Calculated properties

At the DFT (LDA) level, Nb$_{6}$CN$_{2}$ (P$\bar{3}$1m) (P$\bar{3}$1m chemical order, 33% hetero-pairs) (remark: doubtful: it includes the strain energy of another functional's geometry) shows a relative energy vs. P312 ordering of 6.008 meV/atom.

At the PET-OMat-S (machine-learned potential) level, Ta6CN2 (P-31m) (P-31m order with 67% unlike pairs) shows a relative energy vs. P312 ordering of 30.52 meV/atom.

According to DFT-PBE, KPtS$_{6}$I (P$\bar{3}$1c) (remark: doubtful: it includes the strain energy of another functional's geometry) has a relative energy vs. P312 ordering of 0.549 meV/atom.

According to DFT-PBE, Ta$_{4}$CN (P31m) (remark: doubtful: it includes the strain energy of another functional's geometry) has a relative energy vs. P312 ordering of -2.220 meV/atom.